Simulation summary

ZnTa2SO5 [Pm], far pair | r2SCAN meta-GGA | pair interaction energy (negative = attractive) -0.311 eV
La6Au3Cd2Cu10Sn9 [C2], close pair | PET-OMAD-S (machine-learned potential) | pair interaction energy (negative = attractive) -0.177 eV
ordered TiCuAl$_{5.5}$Ga$_{0.5}$ [No. 1], close pair | r2SCAN meta-GGA (remark: doubtful: the cells may differ in a second way, such as a distortion that only some of them made, so their differences needn't come from the stated change) | pair interaction energy (negative = attractive) -0.098 eV
InGa$_5$AlSb$_7$ [No. 1], middle pair | r2SCAN meta-GGA | pair interaction energy (negative = attractive) -0.048 eV
TiCo$_7$Al$_8$ [No. 65], middle pair | r2SCAN meta-GGA (remark: doubtful: the reference from which the result counts may be unsound) | pair interaction energy (negative = attractive) -0.429 eV
La4Pt2Pd6Al7Ni [Amm2], middle pair | r2SCAN+SOC (remark: doubtful: it includes the strain energy of another functional's geometry) | pair interaction energy (negative = attractive) -0.036 eV
Pb$_4$Sn$_4$Se$_2$SbTe$_5$ [No. 160], middle pair | CHGNet 0.3.0 (machine-learned potential) | pair interaction energy (negative = attractive) 0.037 eV
Y$_3$Sc$_2$AlPN$_5$ [No. 1], far pair | DFT (PBEsol) | pair interaction energy (negative = attractive) 0.415 eV